First-principles data

Task: estimate the PBEsol result for the (11-20) surface of TbTlSe2 (space group R-3m) (6.2 Å film).
Answer: magnetic moment per atom 1.5 μB per atom

Q: What does PBEsol give for orthorhombic CrRu3(100) (space group Imm2, #44) (6.7 Å thin film) (remark: doubtful)?
A: The magnetic moment per atom is 0.1 μB per atom.

Q: What does HSE06 give for monoclinic UMo2O6 (space group C2/m, #12)?
A: The magnetic moment per atom is 0.2 μB per atom.

Q: What does PBEsol give for a (11-20) thin film of SrRh2Zn (film thickness ~11 Å, plane indexed on the ordered lattice, Co replacing the outermost Rh atoms)?
A: The magnetic moment per atom is 0.3 μB per atom.

Q: What does PBEsol give for rhombohedral VSnO2 (space group R-3m, #166)?
A: The magnetic moment per atom is 0.5 μB per atom.

Task: estimate the r2SCAN result for orthorhombic Cr2Pd6Ni(001) (space group Fmmm, #69) (11.6 Å thin film) (remark: not the ground state).
Answer: magnetic moment per atom 0.9 μB per atom

Task: estimate the LDA result for an atomically thin sheet of monoclinic MoTlOI4 (space group C2, #5) (layer count 2) (remark: not the ground state).
Answer: magnetic moment per atom 0.1 μB per atom

Task: estimate the r2SCAN result for the (11-20) surface of Fe3CoNi (space group R3m) (4.9 Å film) (remark: not the ground state).
Answer: magnetic moment per atom 2.3 μB per atom

Q: What does PBEsol give for the (100) surface of Na2SrCoO4 (space group I-4) (11.4 Å film)?
A: The magnetic moment per atom is 0.4 μB per atom.

Q: What does r2SCAN give for cubic WCrFeAl (space group F-43m, #216)?
A: The magnetic moment per atom is 0.3 μB per atom.

Task: estimate the PBEsol result for a (001) film of NiCu (about 12 Å thick, with Ru for the outermost Cu).
Answer: magnetic moment per atom 0.5 μB per atom

Task: estimate the PBEsol result for tetragonal ordered Hf0.8Zr0.2Co(110) (space group P4/mmm, #123) (6.6 Å thin film) (remark: doubtful).
Answer: magnetic moment per atom 0.0 μB per atom

Q: What does HSE06 give for tetragonal Sc4Ru3Fe(100) (space group I4/mmm, #139) (4.5 Å thin film)?
A: The magnetic moment per atom is 0.4 μB per atom.

Task: estimate the PBEsol result for monoclinic TbNbO4(010) (space group C2/c, #15) (5.5 Å thin film).
Answer: magnetic moment per atom 1.0 μB per atom

Q: What does LDA give for tetragonal antiperovskite Cr3NAs(100) (5.3 Å thin film) (remark: doubtful)?
A: The magnetic moment per atom is 0.8 μB per atom.

Q: What does vdW-DF-cx give for a (110) thin film of NiCu4 (~8 Å thick ({210} of the parent cubic lattice), outermost Cu replaced by Co)?
A: The magnetic moment per atom is 0.5 μB per atom.